At the DFT (r2SCAN) level, the Y-Cu-Ga compound Y2CuGa2 (C2/m) shows a per-atom electron population of the occupied Y(4d) states of 2.0, a mean energy of the filled yttrium 4d states measured from the Fermi level of -1.97 eV, a per-atom electron population of the occupied Cu(3d) states of 9.7, a mean energy of the filled copper 3d states measured from the Fermi level of -3.19 eV, a per-atom electron population of the occupied Ga(4s) states of 1.2 and a mean energy of the filled gallium 4s states measured from the Fermi level of -6.37 eV.
According to DFT (r2SCAN), the lanthanum copper fluoride LaCuF6 (R-3) has a per-atom electron population of the occupied F(2p) states of 5.5 and a DOS-weighted average of E − E_VBM over occupied F 2p states of -1.68 eV.
At the DFT (r2SCAN) level, the La-Pd-Sn compound La3Pd4Sn4 (Immm) shows a per-atom electron population of the occupied La(5d) states of 2.1, a mean energy of the filled lanthanum 5d states measured from the Fermi level of -2.38 eV, a per-atom electron population of the occupied La(4f) states of 0.2, a mean energy of the filled lanthanum 4f states measured from the Fermi level of -1.95 eV, a per-atom electron population of the occupied Pd(4d) states of 9.3 and a mean energy of the filled palladium 4d states measured from the Fermi level of -3.48 eV.
At the DFT (r2SCAN) level, CrTiVTe4 (Cm) shows a per-atom electron population of the occupied Cr(3d) states of 4.9, a mean energy of the filled chromium 3d states measured from the Fermi level of -2.34 eV, a per-atom electron population of the occupied Ti(3d) states of 2.8, a mean energy of the filled titanium 3d states measured from the Fermi level of -1.99 eV, a per-atom electron population of the occupied V(3d) states of 3.9 and a mean energy of the filled vanadium 3d states measured from the Fermi level of -1.64 eV.